DFT results

r2SCAN predicts that the (0001) surface plane of intermetallic Hf2TaW3 in No. 194 has a specific surface energy of 3.17 J/m².